Calculated properties

Task: estimate the DFT (r2SCAN) result for an O atom (bonded to 3 In and 1 Zn; 3.61 Å from the defect) at interstitial H (charge +1; as a hydroxyl; nearest metals In at 2.6 Å, Zn at 2.7 Å, In at 2.8 Å, Ga at 3.0 Å and In at 3.1 Å) in InGaZnO4 (amorphous, low density, 5.53 g/cm³) (remark: such values missed their lab check; a learned potential made the glass).
Answer: ¹⁷O QCC (C_Q) 2.75 MHz and quadrupolar asymmetry 0.73